Simulation summary

surface reaction AlH2(CH2CHCH2)_ads → AlH(CH2CHCH2)_ads + H_ads on NiAl(110), Al/Ni termination / harmonic transition-state theory on RPBE//rev-vdW-DF2 / log₁₀ of the forward rate constant kf (s⁻¹) at 200 °C: 13.0 / log₁₀ of the forward rate constant kf (s⁻¹) at 300 °C: 13.1 / log₁₀ of the forward rate constant kf (s⁻¹) at 400 °C: 13.1 / log₁₀(k_−1/s⁻¹), reverse step, per site with θ = 1 for each reacting adsorbate, T = 300 °C: 10.4 / log10 of the probability of reaction per surface impingement from the gas at 300 °C: 0.0
H-transfer step from adsorbed CH3N(CH)CH2 to the Mo(110) surface, CH3N(CH)CH2* → CH3N(CH)CH* + H* / harmonic transition-state theory on rev-vdW-DF2 (remark: this method missed its lab check on barriers) / log₁₀ of the forward rate constant kf (s⁻¹) at 200 °C: 9.0 / log₁₀ of the forward rate constant kf (s⁻¹) at 300 °C: 9.7 / log₁₀ of the forward rate constant kf (s⁻¹) at 400 °C: 10.3 / log₁₀(k_−1/s⁻¹), reverse step, per site with θ = 1 for each reacting adsorbate, T = 300 °C: 5.7
reaction Ru(PhEt)(chd)* → Ru(cyclo[CH2CHCHCHCHCH])(PhEt)* + H* on Ru(0001) precovered with 5.0 O per nm², 1.59 nm² cell, PhEt: ethylbenzene, chd: 1,3-cyclohexadiene / harmonic transition-state theory on optB88-vdW//rev-vdW-DF2 (remark: the same calculation in rev-vdW-DF2 missed its lab check on clean surfaces' barriers; may be too fast, as any rise to the separated fragments isn't counted) / log₁₀ of the forward rate constant kf (s⁻¹) at 200 °C: 0.2 / log₁₀ of the forward rate constant kf (s⁻¹) at 300 °C: 2.5 / log₁₀ of the forward rate constant kf (s⁻¹) at 400 °C: 4.1
surface reaction CH3CHC(O)CHCHCHC* + O* ⟶ CH2CHC(O)CHCHCHC* + OH* on the Rh(111) slab / harmonic transition-state theory on RPBE//rev-vdW-DF2 (remark: the barrier may be too low, as DFT didn't follow the whole path) / log10 of the forward rate constant in s⁻¹ at 200 °C, per site at unit coverages: 0.7 / log10 of the forward rate constant in s⁻¹ at 300 °C, per site at unit coverages: 2.9 / log10 of the forward rate constant in s⁻¹ at 400 °C, per site at unit coverages: 4.4 / log₁₀(k_−1/s⁻¹), reverse step, per site with θ = 1 for each reacting adsorbate, T = 300 °C: 6.4
cleavage of cyclo[CH(SiI)CHCHCHCH]* into C5H5* and SiI* on the Si-terminated (10-11) facet of hexagonal-phase MoSi2 / harmonic transition-state theory on optB88-vdW//rev-vdW-DF2 (remark: the same calculation in rev-vdW-DF2 missed its lab check on barriers; the surface itself rearranges) / log₁₀ of the forward rate constant kf (s⁻¹) at 200 °C: 4.2 / log₁₀ of the forward rate constant kf (s⁻¹) at 300 °C: 5.9 / log₁₀ of the forward rate constant kf (s⁻¹) at 400 °C: 7.0 / log₁₀(k_−1/s⁻¹), reverse step, per site with θ = 1 for each reacting adsorbate, T = 300 °C: 8.5
reaction SiH2I2* → SiH2I* + I* on Si-terminated PtSi(011) (axes b < a < c) precovered with 6.3 Cl per nm², supercell area of 1.58 nm² / harmonic transition-state theory on RPBE//rev-vdW-DF2 (remark: the surface itself rearranges; the barrier may be too high, as the path starts above the reactants' lowest state; the layer rearranges into a higher form than its reference, and a lower one may exist; the reactant is unbound in this method, so this means little) / log₁₀ of the forward rate constant kf (s⁻¹) at 200 °C: -18.1 / log₁₀ of the forward rate constant kf (s⁻¹) at 300 °C: -12.9 / log₁₀ of the forward rate constant kf (s⁻¹) at 400 °C: -9.3
the reaction ScCpCl* → Sc(Cp)* + Cl* on Sc/Si-terminated ScSi(010) (axes c < a < b) / harmonic transition-state theory on optB88-vdW//rev-vdW-DF2 (remark: the same calculation in rev-vdW-DF2 missed its lab check on barriers; the program warned about an electronic state) / log₁₀ of the forward rate constant kf (s⁻¹) at 200 °C: 3.9 / log₁₀ of the forward rate constant kf (s⁻¹) at 300 °C: 5.5 / log₁₀ of the forward rate constant kf (s⁻¹) at 400 °C: 6.6 / log₁₀(k_−1/s⁻¹), reverse step, per site with θ = 1 for each reacting adsorbate, T = 300 °C: 12.0
H atom transfer from adsorbed CH3NH2 to the Al-terminated Al3Ti(110) surface, leaving CH2NH2* / harmonic transition-state theory on r2SCAN+rVV10//rev-vdW-DF2 (remark: the same calculation in rev-vdW-DF2 missed its lab check on barriers) / log₁₀ of the forward rate constant kf (s⁻¹) at 200 °C: -4.4 / log₁₀ of the forward rate constant kf (s⁻¹) at 300 °C: -1.4 / log₁₀ of the forward rate constant kf (s⁻¹) at 400 °C: 0.6 / log10 of the probability of reaction per surface impingement from the gas at 300 °C: -8.5
O-transfer step from adsorbed HCO to the W(110) surface, HCO* → CH* + O* / harmonic transition-state theory on RPBE//rev-vdW-DF2 / log₁₀ of the forward rate constant kf (s⁻¹) at 200 °C: 11.5 / log₁₀ of the forward rate constant kf (s⁻¹) at 300 °C: 11.8 / log₁₀ of the forward rate constant kf (s⁻¹) at 400 °C: 12.1 / log₁₀(k_−1/s⁻¹), reverse step, per site with θ = 1 for each reacting adsorbate, T = 300 °C: -5.9
the reaction PO* → O* + P* on Ir(211) / harmonic transition-state theory on r2SCAN+rVV10//rev-vdW-DF2 (remark: the same calculation in rev-vdW-DF2 missed its lab check on barriers) / log₁₀ of the forward rate constant kf (s⁻¹) at 200 °C: 3.0 / log₁₀ of the forward rate constant kf (s⁻¹) at 300 °C: 4.6 / log₁₀ of the forward rate constant kf (s⁻¹) at 400 °C: 5.8 / log₁₀(k_−1/s⁻¹), reverse step, per site with θ = 1 for each reacting adsorbate, T = 300 °C: 1.3
surface reaction SiHF3* → SiHF2* + F* on the Si-terminated IrSi(011) surface (axes b < a < c) / harmonic transition-state theory on rev-vdW-DF2 (remark: this method missed its lab check on barriers; the path may rise further; only an estimate, as no saddle converged; further bonds break past the saddle) / log₁₀ of the forward rate constant kf (s⁻¹) at 200 °C: 10.7 / log₁₀ of the forward rate constant kf (s⁻¹) at 300 °C: 10.9 / log₁₀ of the forward rate constant kf (s⁻¹) at 400 °C: 11.0 / log₁₀(k_−1/s⁻¹), reverse step, per site with θ = 1 for each reacting adsorbate, T = 300 °C: -0.7 / log10 of the probability of reaction per surface impingement from the gas at 300 °C: -2.4
the reaction C2H5* → C2H4* + H* on Co/Si-terminated CoSi2(110) / harmonic transition-state theory on optB88-vdW//rev-vdW-DF2 (remark: the same calculation in rev-vdW-DF2 missed its lab check on barriers; the barrier may be too low, as DFT didn't follow the whole path) / log₁₀ of the forward rate constant kf (s⁻¹) at 200 °C: 4.3 / log₁₀ of the forward rate constant kf (s⁻¹) at 300 °C: 5.7 / log₁₀ of the forward rate constant kf (s⁻¹) at 400 °C: 6.7 / log₁₀(k_−1/s⁻¹), reverse step, per site with θ = 1 for each reacting adsorbate, T = 300 °C: 4.8
Al(CH3)2Cl* -> Al(CH3)2* + Cl* on γ-TiAl(110) with Al termination / harmonic transition-state theory on RPBE//rev-vdW-DF2 / log₁₀ of the forward rate constant kf (s⁻¹) at 200 °C: 10.4 / log₁₀ of the forward rate constant kf (s⁻¹) at 300 °C: 10.8 / log₁₀ of the forward rate constant kf (s⁻¹) at 400 °C: 11.1 / log10 of the probability of reaction per surface impingement from the gas at 300 °C: -3.3
the reaction TaH2(Cp)* → TaH2* + (Cp)* on Si-terminated TaSi2(10-12) / harmonic transition-state theory on rev-vdW-DF2 (remark: this method missed its lab check on barriers; the surface itself rearranges; the path may rise further; the barrier may be far too high, as the path may not begin at the reactant's lowest pose; only an estimate, as no saddle converged) / log₁₀ of the forward rate constant kf (s⁻¹) at 200 °C: -14.0 / log₁₀ of the forward rate constant kf (s⁻¹) at 300 °C: -9.2 / log₁₀ of the forward rate constant kf (s⁻¹) at 400 °C: -5.7 / log₁₀(k_−1/s⁻¹), reverse step, per site with θ = 1 for each reacting adsorbate, T = 300 °C: 7.6
the reaction RhF4* → RhF3* + F* on Al/Rh-terminated RhAl(110) / harmonic transition-state theory on rev-vdW-DF2 (remark: this method missed its lab check on barriers; further bonds break past the saddle) / log₁₀ of the forward rate constant kf (s⁻¹) at 200 °C: 9.1 / log₁₀ of the forward rate constant kf (s⁻¹) at 300 °C: 10.2 / log₁₀ of the forward rate constant kf (s⁻¹) at 400 °C: 10.9 / log₁₀(k_−1/s⁻¹), reverse step, per site with θ = 1 for each reacting adsorbate, T = 300 °C: 13.1
SiH3N(C(CH3)(NCH3))(CH3)(a) fragmentation to SiH2N(C(CH3)(NCH3))(CH3)(a) + H(a) on (111)-oriented NiSi2 with a terminating layer of Si / harmonic transition-state theory on optB88-vdW//rev-vdW-DF2 (remark: the same calculation in rev-vdW-DF2 missed its lab check on barriers; it probably has a faster way to split) / log₁₀ of the forward rate constant kf (s⁻¹) at 200 °C: 11.3 / log₁₀ of the forward rate constant kf (s⁻¹) at 300 °C: 11.5 / log₁₀ of the forward rate constant kf (s⁻¹) at 400 °C: 11.7 / log₁₀(k_−1/s⁻¹), reverse step, per site with θ = 1 for each reacting adsorbate, T = 300 °C: 4.9 / log10 of the probability of reaction per surface impingement from the gas at 300 °C: 0.0
the reaction CoCp(CO)* → Co(Cp)* + CO* on Co/Si-terminated CoSi(100) / harmonic transition-state theory on RPBE//rev-vdW-DF2 / log₁₀ of the forward rate constant kf (s⁻¹) at 200 °C: 8.9 / log₁₀ of the forward rate constant kf (s⁻¹) at 300 °C: 9.6 / log₁₀ of the forward rate constant kf (s⁻¹) at 400 °C: 10.0 / log₁₀(k_−1/s⁻¹), reverse step, per site with θ = 1 for each reacting adsorbate, T = 300 °C: 2.4
the reaction CH3C(C)(CH3)NH2* → CH3C(C)CH3* + NH2* on Ni(111) / harmonic transition-state theory on r2SCAN+rVV10//rev-vdW-DF2 (remark: the same calculation in rev-vdW-DF2 missed its lab check on barriers) / log₁₀ of the forward rate constant kf (s⁻¹) at 200 °C: 2.3 / log₁₀ of the forward rate constant kf (s⁻¹) at 300 °C: 4.2 / log₁₀ of the forward rate constant kf (s⁻¹) at 400 °C: 5.6 / log₁₀(k_−1/s⁻¹), reverse step, per site with θ = 1 for each reacting adsorbate, T = 300 °C: 0.1
I-transfer step from adsorbed SiHI3 to the Cu(111) surface, SiHI3* → SiHI2* + I* / harmonic transition-state theory on r2SCAN+rVV10//rev-vdW-DF2 (remark: the same calculation in rev-vdW-DF2 missed its lab check on barriers; it probably has a faster way to split; a reactant or product has no intact minimum) / log₁₀ of the forward rate constant kf (s⁻¹) at 200 °C: 12.8 / log₁₀ of the forward rate constant kf (s⁻¹) at 300 °C: 12.8 / log₁₀ of the forward rate constant kf (s⁻¹) at 400 °C: 12.8 / log10 of the probability of reaction per surface impingement from the gas at 300 °C: 0.0
I atom transfer from adsorbed SiF2I to the Si-terminated NbSi2(10-12) surface, leaving SiF2* / harmonic transition-state theory on rev-vdW-DF2 (remark: this method missed its lab check on barriers) / log₁₀ of the forward rate constant kf (s⁻¹) at 200 °C: 11.4 / log₁₀ of the forward rate constant kf (s⁻¹) at 300 °C: 11.6 / log₁₀ of the forward rate constant kf (s⁻¹) at 400 °C: 11.8 / log₁₀(k_−1/s⁻¹), reverse step, per site with θ = 1 for each reacting adsorbate, T = 300 °C: 8.3
the reaction Co(Me-amd)* + H* → Co* + HMe-amd* on Al/Co-terminated CoAl(110), HMe-amd: N,N'-dimethylacetamidine, Me-amd: N,N'-dimethylacetamidinate / harmonic transition-state theory on optB88-vdW//rev-vdW-DF2 (remark: the same calculation in rev-vdW-DF2 missed its lab check on barriers; the program warned about an electronic state) / log10 of the forward rate constant in s⁻¹ at 200 °C, per site at unit coverages: -1.3 / log10 of the forward rate constant in s⁻¹ at 300 °C, per site at unit coverages: 1.3 / log10 of the forward rate constant in s⁻¹ at 400 °C, per site at unit coverages: 3.1 / log₁₀(k_−1/s⁻¹), reverse step, per site with θ = 1 for each reacting adsorbate, T = 300 °C: 7.0
Cl atom transfer from adsorbed MoOCl3 to the Si-terminated Mo3Si(110) surface, leaving MoOCl2* / harmonic transition-state theory on RPBE//rev-vdW-DF2 / log₁₀ of the forward rate constant kf (s⁻¹) at 200 °C: 13.0 / log₁₀ of the forward rate constant kf (s⁻¹) at 300 °C: 13.1 / log₁₀ of the forward rate constant kf (s⁻¹) at 400 °C: 13.1 / log₁₀(k_−1/s⁻¹), reverse step, per site with θ = 1 for each reacting adsorbate, T = 300 °C: 8.0 / log10 of the probability of reaction per surface impingement from the gas at 300 °C: 0.0
surface reaction Al(CH3)3(ads) + RuF5(ads) → Al(CH3)3F(ads) + RuF4(ads) on Al-terminated RuAl(100) / harmonic transition-state theory on rev-vdW-DF2 (remark: this method missed its lab check on barriers; a lower minimum lies just before the saddle; DFT didn't follow the whole path) / log10 of the forward rate constant in s⁻¹ at 200 °C, per site at unit coverages: 10.9 / log10 of the forward rate constant in s⁻¹ at 300 °C, per site at unit coverages: 11.4 / log10 of the forward rate constant in s⁻¹ at 400 °C, per site at unit coverages: 11.8
the reaction Al(acac)Cl2* → Al(acac)Cl* + Cl* on Al-terminated θ-CuAl2(001), acac: acetylacetonate / harmonic transition-state theory on optB88-vdW//rev-vdW-DF2 (remark: the same calculation in rev-vdW-DF2 missed its lab check on barriers; an adsorbate has partly split) / log₁₀ of the forward rate constant kf (s⁻¹) at 200 °C: 9.4 / log₁₀ of the forward rate constant kf (s⁻¹) at 300 °C: 10.0 / log₁₀ of the forward rate constant kf (s⁻¹) at 400 °C: 10.4